Computed values

trigonal Al3P2As (No. 156), neutral Al_P center (site 1 of 2), 24-atom cell
functional: r2SCAN
mean outward shift of the defect site's first shell of neighbours: 0.161 Å
largest shift of a host atom: 0.195 Å

Sr4Mn3ReSi4 (I-42m)
functional: N12
formation energy: -0.29 eV/atom